First-principles data

GGA-PBEsol predicts that PdAg3 (I4/mmm) has a basal-plane ρλ of 10.25 10⁻¹⁶ Ω m² and a ρ_0λ along c of 9.311 10⁻¹⁶ Ω m².